First-principles data

r²SCAN+rVV10 run on SnTaO4 in C2 finished: mean atomic volume = 13 Å³/atom
r²SCAN run on rhombohedral Fe2WO6 in R3m finished: μ₀M (noncollinearity allowed) = 0.00 T, E_FM − E_min (minimum over collinear and non-collinear orders) = 289 meV per magnetic atom